DFT results

Within HSE06 at r2SCAN's lattice, C on Si's site next to Te on Si's site in diamond cubic Si [Fd-3m] (charge +1, C3v symmetry, local vibrational mode: the only one, 2-fold degenerate) is found to have a harmonic mode frequency ω (64-site supercell, Brillouin zone sampled at one point) of 725 1/cm.